DFT results

| Crystal | Case | Theory | Remark | Result |
|---|---|---|---|---|
| MgZnO2(Pmc21):Zr_Mg 12.5%, 2.6×10²¹ cm⁻³ | ordered alloy host, neutral dopants in a periodic supercell, lattice fixed at undoped r2SCAN values, Cs site, without spin-orbit coupling | LAK on r2SCAN geometries | not checked against measurements; the host is distorted throughout the cell; another form is close in energy, and other methods may prefer it | calculated mean energy of the second-lowest impurity band in the gap above the valence band edge 3.11 eV; calculated bottom of the second impurity band from the bottom of the gap, referenced to the valence band maximum 2.42 eV; calculated maximum energy of the second-lowest defect band in the gap above the VBM 3.33 eV; band filling of the second-lowest impurity band inside the gap 100 %; Zr weight of the second-lowest in-gap impurity band 11 %; share on Zr's neighbours of the second-lowest impurity band in the gap 17 % |
| substitutionally Ce-doped Zn2SnO4 (P4122) (12.5% of Sn sites, 1.5×10²¹ cm⁻³) | neutral dopants in a periodic supercell, undoped r2SCAN lattice parameters, without SOC | TASK on r2SCAN geometries | not checked against measurements | calculated mean energy of the second-lowest impurity band in the gap above the valence band edge 2.72 eV; calculated bottom of the second impurity band from the bottom of the gap, referenced to the valence band maximum 2.70 eV; calculated maximum energy of the second-lowest defect band in the gap above the VBM 2.74 eV; band filling of the second-lowest impurity band inside the gap 0.0 %; Ce weight of the second-lowest in-gap impurity band 97 %; share on Ce's neighbours of the second-lowest impurity band in the gap 2 % |